Computed values

Q: What does HSE give for Ga3BN4 in Cm?
A: The calculated minimum direct energy gap is 3.67 eV, the calculated band gap with SOC is 3.67 eV, the density is 5.79 g/cm^3 and the energy relative to competing phases is 281 meV atom⁻¹.

Task: estimate the r²SCAN result for IrNi5 in C2/m.
Answer: G 106 GPa and E-modulus 277 GPa

Q: What does at 0 K, r2SCAN+rVV10 give for InSe3 in P1?
A: The max. clamped EO coefficient rij is 9.68 pm/V, the maximum n³r (clamped) is 213.0 pm/V and the n³r^S/ε in the optimum orientation (ε ∥ applied field) is 22.81 pm/V.

Q: What does r2SCAN+rVV10 give for a (2-1-17)-oriented surface of Au6Cs2Br in P-3?
A: The surface energy γ is 0.6 J/m².

Q: What does r²SCAN give for Cu3BS4 in I-42m?
A: The volume is 16 Å^3/atom.

Task: estimate the GGA-PBEsol result for Hf3CaS6 in C2/m (wavelength: 633, thickness: 10).
Answer: reflectivity difference ΔR between polarisations at λ = 633 nm 9 points, mean absorption cross section per unit volume of a small sphere in water at wavelengths from 400 to 700 nm 10.2 μm² per μm³, mean absorption cross section per unit volume of a small sphere in water at wavelengths from 700 to 1350 nm 16.7 μm² per μm³ and average interband ε2 from 800 to 2500 nm 0.1

Task: estimate the r²SCAN result for L10 MnPd in P4/mmm.
Answer: calculated VBM–CBM gap 0.0 eV

Q: What does r2SCAN+rVV10 give for Bi2Mg2Te5 in P-3m1?
A: The density is 6.53 g/cm^3, the energy relative to competing phases is 21 meV atom⁻¹ and the cohesive energy per atom is 2.93 eV/atom.

Q: What does r²SCAN give for Hf7Pb2O16 in R-3 (temperature: 300)?
A: The κph ∥ c (300 K, BTE, r2SCAN) is 2.48 W m-1 K-1.

Task: estimate the r²SCAN result for Sc2YN in P63/mmc.
Answer: volume 20 Å^3/atom

Q: What does r²SCAN give for G-phase Ni16Ti6Si7?
A: The density is 6.94 g/cm^3, the energy relative to competing phases is -72 meV atom⁻¹, the cohesive energy per atom is 5.39 eV/atom and the DOS at EF is 0.58 per eV per atom.

Q: What does r²SCAN give for Ta4Ba3KO12 in Im-3m?
A: The compression modulus is 199 GPa.